DFT results

[DFT (r2SCAN)] tetragonal chromium tin oxide CrSnO₄ (100) surface in I4̄m2, 3.8 Å film: ionization potential = 6.54 eV